First-principles data

When a C atom occupying an Al lattice site in rhombohedral LaAlO3 (R-3c, no. 167) (1-in-8 replacement) is calculated with r2SCAN (remark: doubtful: a label or description may not fit the structure that was computed), the average distance from the dopant site to its 6 nearest neighbors is 2.081 Å. When a Ge atom occupying a Mo lattice site (site 1 of 2) in delta-MoN (P63mc, no. 186) (1-in-16 replacement) is calculated with r2SCAN (remark: doubtful: a reported test of magnetic order or of stability may not show what is said of it), the average distance from the dopant site to its 6 nearest neighbors is 2.310 Å. We ran r2SCAN on a Sn atom occupying a Ti lattice site (site 1 of 3) in Hf4Ti3CN6 (R3m, no. 160) (16.7% Sn substitution) and found that its average distance from the dopant site to its 6 nearest neighbors is 2.890 Å and its volume change per atom is 6.268 %. We ran r²SCAN+D3(BJ) on Mo substituting for Ta in 1T-TaS2 (P-3m1) (1 in 9) (remark: doubtful: a reported test of magnetic order or of stability may not show what is said of it) and found that its average distance from the dopant site to its 6 nearest neighbors is 2.497 Å. We ran r2SCAN on an Ag atom occupying a Mo lattice site (site 1 of 2) in beta′-MoO3 (1-in-8 replacement) and found that its average distance from the dopant site to its 6 nearest neighbors is 2.066 Å and its volume change per atom is 0.708 %. When F substituting for N (site 1 of 4) in ZrTi6N7 (R-3m) (14.3% F) is calculated with PBEsol, the average distance from the dopant site to its 6 nearest neighbors is 2.516 Å and the volume change per atom is 12.59 %. We ran HSE06 on a Pb atom occupying a Tl lattice site in Na2YTlBr6 (R3, no. 146) (1-in-4 replacement) (remark: doubtful: a label or description may not fit the structure that was computed) and found that its average distance from the dopant site to its 6 nearest neighbors is 3.629 Å. When a S atom occupying a Br lattice site (site 2 of 2) in Cs5HBr4 (Fmmm, no. 69) (1-in-12 replacement) is calculated with r2SCAN (remark: doubtful: the cells may differ in a second way, such as a distortion that only some of them made, so their differences needn't come from the stated change), the average distance from the dopant site to its 6 nearest neighbors is 3.540 Å. We ran r2SCAN on Fe substituting for Zn in rock-salt ZnO (Fm-3m) (1 in 16) (remark: doubtful: the run may have ended in a false, metastable or unconverged electronic or spin state) and found that its average distance from the dopant site to its 6 nearest neighbors is 2.121 Å. We ran r2SCAN on an Ir atom occupying a Li lattice site in layered LiNbO2 (25% Ir substitution) and found that its average distance from the dopant site to its 6 nearest neighbors is 2.889 Å and its volume change per atom is 12.60 %. We ran PBEsol on a C atom occupying a N lattice site (site 3 of 8) in Hf3Zr2V3N8 (R3m, no. 160) (12.5% C substitution) (remark: doubtful: the cell's symmetry or starting geometry may have kept it from a lower structure) and found that its average distance from the dopant site to its 6 nearest neighbors is 2.173 Å. We ran r2SCAN on a Ga atom occupying a Pb lattice site (6-fold site) in ordered PbS0.5Te0.5 (Pmc21, no. 26) (1-in-16 replacement) (remark: doubtful: the result may have an error that comes from the set-up or the analysis) and found that its average distance from the dopant site to its 6 nearest neighbors is 2.923 Å. When an Y atom occupying a Hf lattice site in tetragonal SrHfO3 (I4/mcm, no. 140) (1-in-6 replacement) is calculated with r2SCAN (remark: doubtful: the cell's symmetry or starting geometry may have kept it from a lower structure), the average distance from the dopant site to its 6 nearest neighbors is 2.228 Å. When an Ir atom occupying a Co lattice site in La3CoSn (Pm-3m, no. 221) (1-in-8 replacement) is calculated with PBEsol, the average distance from the dopant site to its 6 nearest neighbors is 2.762 Å and the volume change per atom is 1.929 %. When a Se atom occupying a Mo lattice site in cubic perovskite BaMoO3 (Pm-3m, no. 221) (1-in-8 replacement) is calculated with r2SCAN (remark: doubtful: the cell's symmetry or starting geometry may have kept it from a lower structure), the average distance from the dopant site to its 6 nearest neighbors is 2.023 Å. When a P atom occupying a Bi lattice site in Bi2MoO6 (P42/mnm, no. 136) (1-in-8 replacement) is calculated with r2SCAN (remark: doubtful: the cell's symmetry or starting geometry may have kept it from a lower structure), the average distance from the dopant site to its 6 nearest neighbors is 2.340 Å. We ran r2SCAN on Ti substituting for Sn in delta-AuSn (P63/mmc) (12.5% Ti) (remark: doubtful: the cells may be in different spin or electronic states, so their differences needn't come from the stated change) and found that its average distance from the dopant site to its 6 nearest neighbors is 2.751 Å. When a Ta atom occupying a Hf lattice site in Ba4HfO6 (R-3c, no. 167) (1-in-4 replacement) is calculated with r2SCAN (remark: doubtful), the average distance from the dopant site to its 6 nearest neighbors is 2.029 Å. We ran r2SCAN on a Ni atom occupying a Cr lattice site in NaCaCrH6 (F-43m, no. 216) (1-in-4 replacement) (remark: doubtful) and found that its average distance from the dopant site to its 6 nearest neighbors is 1.528 Å. We ran r²SCAN+D3(BJ) on a Mo atom occupying a Nb lattice site in NbVO5 (C2/m, no. 12) (1-in-6 replacement) and found that its average distance from the dopant site to its 6 nearest neighbors is 1.962 Å and its volume change per atom is -0.924 %. We ran r2SCAN on a Sc atom occupying a Ba lattice site in BaCu2O2 (I41/amd, no. 141) (1-in-6 replacement) and found that its average distance from the dopant site to its 6 nearest neighbors is 2.185 Å and its volume change per atom is -4.707 %. We ran PBEsol on a Ba atom occupying a Nb lattice site in wolframite-type ScNbO4 (P2/c, no. 13) (1-in-4 replacement) and found that its average distance from the dopant site to its 6 nearest neighbors is 2.658 Å and its volume change per atom is 1.006 %. When a Br atom occupying a Si lattice site (6-fold site) in Fe3Al2Si3 (P-1, no. 2) (1-in-12 replacement) is calculated with r2SCAN (remark: doubtful: the result may have an error that comes from the set-up or the analysis), the average distance from the dopant site to its 6 nearest neighbors is 2.540 Å. When Na substituting for Ta (site 1 of 2) in 4Hc-TaSe2 (P63mc) (1 in 12) is calculated with r²SCAN+D3(BJ) (remark: doubtful: a label or description may not fit the structure that was computed), the average distance from the dopant site to its 6 nearest neighbors is 3.012 Å and the volume change per atom is 3.267 %.